gaseous Ru(CO)4(PH3) (name: tetracarbonyl(phosphine)ruthenium) was studied in binary-encounter-Bethe (BEB) theory on Hartree-Fock orbitals with an ωB97M-V threshold (remark: not checked against measurements; Hartree-Fock's electronic state may differ from DFT's), where its total electron-impact ionization cross section Q_ion(50 eV) equals 17.3 Å², its total electron-impact ionization cross section Q_ion(70 eV) equals 19.0 Å², its total electron-impact ionization cross section Q_ion(100 eV) equals 19.1 Å², its total electron-impact ionization cross section Q_ion(200 eV) equals 16.0 Å², its total electron-impact ionization cross section Q_ion(500 eV) equals 9.84 Å² and its total electron-impact ionization cross section Q_ion(1000 eV) equals 6.08 Å².
Within r²SCAN+rVV10, AlN in the B4 (wurtzite) structure (film orientation (0001), biaxial strain +3%, domain state: single) (remark: not checked against measurements) is found to have a piezoelectric stress coefficient e33 of 2.13 C m⁻², a piezoelectric stress coefficient e31 of -0.44 C m⁻², a piezoelectric stress coefficient e15 of -0.12 C m⁻² and a piezoelectric modulus e31,f of a laterally clamped film of -1.20 C m⁻².
decomposition of surface-bound cyclo[CH(SiCl)CHCHCHCH] to surface cyclopentadienyl and surface SiCl on Mo3Si(110) terminated by Si was studied in harmonic transition-state theory on optB88-vdW//rev-vdW-DF2 (remark: the same calculation in rev-vdW-DF2 missed its lab check on barriers; the barrier may be far too high, as the path may not begin at the reactant's lowest pose), where its log₁₀ of the forward rate constant kf (s⁻¹) at 200 °C equals 6.9, its log₁₀ of the forward rate constant kf (s⁻¹) at 300 °C equals 8.2, its log₁₀ of the forward rate constant kf (s⁻¹) at 400 °C equals 9.1 and its log10 of the backward rate constant in site⁻¹ s⁻¹ at 300 °C and unit coverages equals 7.4.
Within ωB97M-V//PBE0-D3(BJ), the gas-phase reaction W(OiPr)6 + H2O → W(OH)(OiPr)5 + iPrOH (remark: not checked against measurements) is found to have a ΔrH(298 K) of 26.0 kJ/mol, a reaction Gibbs free energy at 298 K and 1 bar of 8 kJ/mol, a reaction Gibbs free energy at 500 K and 1 bar of -6 kJ/mol and a reaction Gibbs free energy at 700 K and 1 bar of -21 kJ/mol.
Within PBEsol (partly with r²SCAN force constants) + T-matrix and Boltzmann transport, O-site F (FO) in monoclinic zirconium(IV) oxide (threefold-coordinated O site, +1 charge state, free-carrier scattering neglected, directionally averaged) (remark: the same calculation in r2SCAN missed its lab check on dopants that give free carriers; the defect's scattering is probably a little low; the host's anharmonic force constants fit less well than usual) is found to have a κL at room temperature with 1 × 10¹⁷ defects/cm³ of 10.7 W m⁻¹ K⁻¹, a κ_lat(300 K) at a defect concentration of 1×10¹⁸ cm⁻³ of 10.7 W m⁻¹ K⁻¹, a kL (300 K, defect conc. 1e19 cm⁻³) of 10.7 W m⁻¹ K⁻¹, a κL at room temperature with 1 × 10²⁰ defects/cm³ of 10.4 W m⁻¹ K⁻¹ and a lattice thermal conductivity at room temperature for a defect concentration of 1 × 10²¹ cm⁻³ of 8.59 W m⁻¹ K⁻¹.
Within r²SCAN+rVV10//rev-vdW-DF2, HCOOH(a) → COOH(a) + H(a) on the Mo(110) surface with a preadsorbed fluorine density of 10.7 atoms/nm² (supercell area of 1.12 nm²) (remark: the same calculation in rev-vdW-DF2 missed its lab check on clean surfaces' barriers; the layer has a lower arrangement that the search missed; the barrier may be too high, as the path starts above the reactants' lowest state; the layer rearranges into a higher form than its reference, and a lower one may exist; any barrier to entering the layer is left out) is found to have a transition-state energy referenced to the vapour-phase reactant of -1.24 eV.
Within r2SCAN, C on Si's site next to a vacancy of O in α-quartz SiO2 [P3221] (charge -2, atom: O with 1 C at 1.45 Å and 1 Si at 1.61 Å, 1.3 Å from the defect) is found to have a ground-state partial charge on oxygen from Bader analysis of -1.38 e and an O Bader charge variation ΔQ with respect to the perfect lattice of 0.24 e.
Within transition-state theory on ωB97M-V//PBE0-D3(BJ) with Lindemann falloff, the gas-phase reaction Rh(EtCp)(cod) → RhH(cod) + cyclo[C(CHCH3)CHCHCHCH] (cod: 1,5-cyclooctadiene) (remark: this method missed its lab check on main-group rates) is found to have a log10 of the rate constant in s⁻¹ at 300 °C in 100 Pa of N2 of -18.9.
La-site Al (AlLa) in hexagonal lanthanum sesquioxide [#164] (charge 0, C3 but nearly C3v symmetry) was studied in r2SCAN, where its average distance between the defect Al atom and 4 neighboring O atoms equals 1.800 angstrom and its net spin magnetic moment equals 0 μ_B.
Sn2Au2Sr [#129] (DFT-r2SCAN optimised crystal structure) was studied in PBEsol + Boltzmann transport with a constant mean free path (remark: the same calculation in r2SCAN missed its lab check), where its apparent carrier concentration from the magnitude of the mean Hall coefficient at 295 K equals 2.35 ×10²² cm⁻³ and its carrier Hall mobility normalised to a mean free path of 1 nm at 295 K equals 1.70 cm2/V·s.
the gas-phase reaction AsPhCl2 → AsCl2 + Ph was studied in a collision-limit estimate on r²SCAN-D4//PBE0-D3(BJ) (remark: not checked against measurements), where its log₁₀ of the upper-bound high-pressure-limit rate coefficient in s⁻¹ at 200 °C equals -11.1, its log₁₀ of the upper-bound high-pressure-limit rate coefficient in s⁻¹ at 300 °C equals -5.8 and its log₁₀ of the upper-bound high-pressure-limit rate coefficient in s⁻¹ at 400 °C equals -2.1.
Within r2SCAN, c-Si (Fd-3m) at a substitutional Te doping level of 3.9×10²⁰ cm⁻³ (atomic fraction 0.781%) (neutral dopants on a regular lattice, r2SCAN cell of the dopant-free crystal, SOC off) (remark: not checked against measurements) is found to have a VBM shift upon doping, with host-core alignment of -0.041 eV, an unfolded spectral weight of the valence band maximum of 98 %, a Te character of the VBM of 1.1 %, a dopant-induced CB edge shift (host-core reference) of -0.109 eV, a spectral weight retained by the conduction band edge of 85 % and a proportion of the CBM wavefunction residing on Te of 7.4 %.
Within r²SCAN+rVV10//rev-vdW-DF2, the reaction HCl* + O* → OH* + Cl* on Al-terminated γ-TiAl(110) (remark: not checked against measurements; the slab's lower magnetic state isn't used) is found to have a reaction energy for separately adsorbed reactants and products of -0.35 eV.
Within PBEsol, W at the Σ9 symmetric tilt grain boundary with [1-10] tilt axis and (221) habit plane in fcc Rh (1 solute atom per 0.87 nm²) (remark: only its sign in r2SCAN was checked against measurements) is found to have a Δ(2γ_int) per solute atom in the Rice-Wang model, solute at its most stable site on either fracture surface (negative = embrittling) of -0.22 eV.
Within r²SCAN+rVV10//rev-vdW-DF2, CH2NH2(a) → CHNH2(a) + H(a) on the Ru(0001) facet (remark: not checked against measurements) is found to have a reaction energy for separately adsorbed reactants and products of -0.26 eV.
Within r2SCAN, a Zn atom (neighbours O at 1.94, 1.94, 2.00 and 2.09 Å; nearest metal Zn at 2.79 Å) in amorphous In-Ga-Zn oxide (In:Ga:Zn = 1:3:6) (defect-free, quenched sample 3) (remark: not checked against measurements; a learned potential made the glass) is found to have a Zn 1s XPS binding energy shift (initial-state approximation) referenced to the mean of all Zn sites in the defect-free film of 0.03 eV.